gaseous Fe(PF3)3
functional: PBE0-D3(BJ)
Fe-P distance (centre to ligand): 2.117 Å
intrinsic atomic orbital charge on the central Fe: 0.20 e
Bader charge on the central Fe: 0.35 e